Computed values

free-standing rhombohedral (R3) HfO₂(111) slab with 5 cation layers, indexed on a 5.1 × 5.1 × 5.1 Å cell, 1×2 cell, with 1 × (O²⁻ added on the positive face and O²⁻ taken off on the negative face) per 88 Å² cell, faces named by its polarization as cut; r2SCAN+rVV10 (remark: not checked against measurements; the film left that phase as it relaxed, and what it became depends on the search); spacing between cation layers 1 and 2 (counted from the polarization's positive face): 2.980 Å; spacing between cation layers 2 and 3 (counted from the polarization's positive face): 2.956 Å; spacing between cation layers 3 and 4 (counted from the polarization's positive face): 2.967 Å; spacing between cation layers 4 and 5 (counted from the polarization's positive face): 2.962 Å
slab model of the tetragonal ZrO₂ (001) surface (P42/nmc, free-standing, 6 cation layers), orientation given for a 3.6 × 3.6 × 5.2 Å bulk cell, each surface carrying 2 adsorbed NH₃ per 26 Å²; r2SCAN+rVV10 (remark: not checked against measurements; it may have no barrier to the lower form; only metastable); spacing between cation layers 1 and 2 (counted from the surface, mean of both faces): 2.742 Å; spacing between cation layers 2 and 3 (counted from the surface, mean of both faces): 2.627 Å; spacing between cation layers 3 and 4 (counted from the surface, mean of both faces): 2.623 Å
slab model of the tetragonal Hf₀.₅Zr₀.₅O₂ (112) surface (P42/nmc, free-standing, 8 cation layers), indexed on a 3.6 × 3.6 × 5.2 Å cell, Hf and Zr in alternate planes, with 1 × (3 O replaced by 2 N) on each face per 37 Å² cell; r2SCAN+rVV10 (remark: not checked against measurements; it may have no barrier to the lower form; only metastable); spacing between cation layers 1 and 2 (counted from the face with the higher vacuum level): 1.411 Å; spacing between cation layers 2 and 3 (counted from the face with the higher vacuum level): 1.975 Å; spacing between cation layers 3 and 4 (counted from the face with the higher vacuum level): 1.797 Å; spacing between cation layers 4 and 5 (counted from the face with the higher vacuum level): 1.835 Å; spacing between cation layers 5 and 6 (counted from the face with the higher vacuum level): 1.792 Å; spacing between cation layers 6 and 7 (counted from the face with the higher vacuum level): 1.955 Å